Calculated properties

According to optB88-vdW//rev-vdW-DF2, Rh(CO)* → Rh* + CO* on the Rh(100) surface (remark: the same calculation in rev-vdW-DF2 missed its lab check) has an activation barrier from the adsorbed reactant of 0.17 eV.
At the ωB97X-D3(BJ) level, the gas-phase ligand exchange Ru(MeCp)2 + AlCl3 → Ru(MeCp)Cl + Al(MeCp)Cl2 shows a transition-state entropy at 298 K and 1 bar (relative to the separated reactants, singlet path, step 1 of 2) of -174.0 J/(mol K) and a zero-point contribution to the transition-state enthalpy (relative to the separated reactants, singlet path, step 1 of 2) of -0.3 kJ/mol.
According to DD-r2SCAN, a Ca-on-Al substitution next to a Ge-on-Al substitution in sapphire (Al2O3) (ground-state configuration in each charge state) (remark: the supercell may bias an open shell's anisotropy; not checked against measurements) has a lowest principal value of the elastic dipole (positive if it expands the crystal) (charge +2, Fermi level at the valence band top) of 17.1 eV, a middle principal value of the elastic dipole (positive if it expands the crystal) (charge +2, Fermi level at the valence band top) of 23.5 eV and a highest principal value of the elastic dipole (positive if it expands the crystal) (charge +2, Fermi level at the valence band top) of 35.4 eV.
At the harmonic transition-state theory on optB88-vdW//rev-vdW-DF2 level, the reaction Co(tmeda)Cl2* → CoCl2* + tmeda* on Co/Si-terminated CoSi(100) precovered with 5.1 CH3 per nm² (1.56 nm² cell, tmeda: tetramethylethylenediamine) (remark: the same calculation in rev-vdW-DF2 missed its lab check on clean surfaces' barriers; no saddle was found on the path; may be too fast, as any rise to the separated fragments isn't counted) shows a log10 of the forward rate constant in s⁻¹ (200 °C) of 10.7, a log10 of the forward rate constant in s⁻¹ (300 °C) of 11.5, a log10 of the forward rate constant in s⁻¹ (400 °C) of 12.0 and a log10 of the reaction probability per collision from the gas (300 °C, if the layer doesn't block it) of 0.0.
According to DD-PBE0 on HSE06 geometries, a Sc-on-Zr substitution next to an Y-on-Zr substitution in monoclinic ZrO2 (space group No. 14) (charge -1, spin 1/2, about C1 symmetry, nucleus: O with 2 Zr at 2.05 to 2.12 Å and 1 Sc at 2.08 Å, 2.8 Å from the atom with the most spin) (remark: this charge is never the stable one) has an isotropic ¹⁷O hyperfine coupling a of -8.94 MHz, an axial ¹⁷O hyperfine coupling b (A∥ = a + 2b) of -8.41 MHz, a quadrupole coupling eQVzz/h of ¹⁷O of -1.15 MHz and a net spin on the atom (in its Voronoi cell) of 0.049 electrons.
At the rev-vdW-DF2//r2SCAN+rVV10 level, the etch step CHF3(g) → CHF2 (on 1 O and 1 Ti) + F (on 1 Ti) (CHF3 breaking its C-F bond) on bare (110) surface of rutile TiO2 (in-plane supercell area: 1.15 nm2) (remark: not checked against measurements; sensitive to the slab's thickness) shows an adsorption energy before reaction (negative if bound) of -0.47 eV and a reaction energy (from the separated reactants to the product) of -1.64 eV.
According to PBEsol, Er-doped tetragonal (P42/nmc) ZrO2 with Er on 6.25% of cation sites and compensating vacancies on 1.56% of O sites (+2% biaxial strain relative to the polar phase's (001) plane, lowest-energy orientation for this phase, one Zr30Er2O63 SQS cell) (remark: not checked against measurements; the tetragonal cell is distorted, and is tetragonal only on average; 4f levels left out) has a theoretical band gap (counting any defect levels) of 4.0 eV.
At the r2SCAN+rVV10//rev-vdW-DF2 level, the reaction Ru(Me-amd)2(CO)2* → Ru(CH3NC(CH3)NCH2)(Me-amd)(CO)2* + H* on Ru(0001) precovered with 1.3 Me-amd per nm² (1.59 nm² cell, Me-amd: N,N'-dimethylacetamidinate) (remark: the same calculation in rev-vdW-DF2 missed its lab check on clean surfaces' barriers; the search may have missed a lower arrangement of the layer) shows an activation barrier from the adsorbed reactant of 0.46 eV and an energy of the transition state relative to the gas-phase reactant of -4.51 eV.
According to TASK on r2SCAN+rVV10 geometries, γ-InSe (R3m) with Br on 3.12% of the Se sites (5.3×10²⁰ cm⁻³) (bulk layered crystal, periodic array of neutral dopants, site beside 3 In (in its layer's upper half, along z), at the undoped r2SCAN+rVV10 lattice, site symmetry 3m, no spin-orbit coupling) (remark: the same calculation in HSE06 missed its lab check; another form is close in energy, and other methods may prefer it; the sampled k-points may miss some valleys) has an optical effective mass of the electrons of 0.416 m_e and a unscreened plasma energy of 1.33 eV.
According to r2SCAN+rVV10, a surface Cu atom (bonded to 7 Cu, and to Cl and Mo of the adsorbate; level with the adsorbate-free surface's top heavy atom) beside the adsorbed product of the step MoO2Cl2 → MoO2Cl* + Cl* on bare Cu(110) (coverage 0.93 per nm²) (remark: not fully relaxed in its magnetic state; the product may have lower forms) has a shortest bond length Cu-Cu of 2.43 Å, a longest bond length Cu-Cu of 2.66 Å, a bond length Cu-Cl (to the adsorbate) of 2.36 Å and a bond length Cu-Mo (to the adsorbate) of 2.62 Å.
At the HSE06 on r2SCAN geometries level, a Zn atom (bonded to 4 O; 3.25 Å from the defect) at an O vacancy with one H 2.6 Å away (charge +1; as H on metal; the missing O was bonded to 1 In and 3 Zn; the metals nearest to the vacant site are Zn at 2.4 Å, Zn at 2.6 Å, Zn at 2.7 Å, In at 2.9 Å and Zn at 3.1 Å) in a-In-Zn-O (cation ratio In:Zn = 1:5) (remark: such values missed their lab check; a learned potential made the glass; includes a lasting rearrangement of the glass) shows a quadrupole coupling C_Q of ⁶⁷Zn of 26.5 MHz.
At the transition-state theory on rev-vdW-DF2//r2SCAN+rVV10 level, the reaction N-AlH2(NMe3)* + NH3 → N-AlH(NH2)(NMe3)* + H2 (co-reactant's ligand exchange; following N-H* + AlH3(NMe3) → N-AlH2(NMe3)* + H2; the grafted Al is bonded to one N and two NH2 of the surface) on AlN(10-10), with one NH2 on each top Al and one H on each top N (0.93 nm² cell) (remark: r2SCAN+rVV10 missed its lab check on barriers) shows a log10 of the rate of crossing the barrier in s⁻¹ (from the gas at 1 Torr, per free site, 100 °C) of -1.8, a log10 of the rate of crossing the barrier in s⁻¹ (from the gas at 1 Torr, per free site, 200 °C) of -1.0, a log10 of the rate of crossing the barrier in s⁻¹ (from the gas at 1 Torr, per free site, 300 °C) of -0.5, a log10 of the rate of crossing the barrier in s⁻¹ (from the gas at 1 Torr, per free site, 400 °C) of -0.1, a log10 of the rate constant of crossing the barrier in s⁻¹ (from the adsorbed state, 100 °C) of 3.8 and a log10 of the rate constant of crossing the barrier in s⁻¹ (from the adsorbed state, 200 °C) of 5.5.